DFT results

Formula; Symmetry; Theory; Result
Sc₂InSe₄ (scandium indium selenide); Cmcm; r2SCAN; "ε2^inter(0.5 eV) 0.50; ε2^inter(0.75 eV) 0.19; ε2^inter(1 eV) 0.95; ε2^inter(1.25 eV) 6.1; ε2^inter(1.5 eV) 8.0; ε2^inter(2 eV) 5.2"
Ba2Pd2Cu15; R-3m; r2SCAN; "nearest-neighbour spacing d(Cu–Cu) 2.47 Å; nearest-neighbour spacing d(Pd–Pd) 2.61 Å; minimum Ba–Pd interatomic distance 3.03 Å"
Ca₂AgZn₄Ge₃ (calcium silver zinc germanide); P4̄m2; r2SCAN; "11 component of the elastic stiffness tensor in Voigt notation 122 GPa; 12 component of the elastic stiffness tensor in Voigt notation 32.3 GPa; 13 component of the elastic stiffness tensor in Voigt notation 48.2 GPa; 33 component of the elastic stiffness tensor in Voigt notation 138 GPa; 44 component of the elastic stiffness tensor in Voigt notation 35.9 GPa; 66 component of the elastic stiffness tensor in Voigt notation 28.2 GPa"
C2O2N2Br2; P212121; r²SCAN+SOC; "spin splitting of the valence band 0.00 meV; conduction-band spin splitting Δc 1 meV"